Simulation summary

| Formula | Space group | System | Method | Charge-state transition level (+2/+1) referenced to the VBM [eV] | Charge-state transition level (+2/+1) under the CBM [eV] |
|---|---|---|---|---|---|
| bixbyite In2O3 | Ia-3 | In monovacancy next to a Sn dopant on an In site, first In site 6-coordinate by O, mean 2.18 Å, second In site 6-coordinate by O, mean 2.19 Å, spin-only moments 2 μB (charge +2) and 1 μB (charge +1) | HSE06 | 0.59 | 2.02 |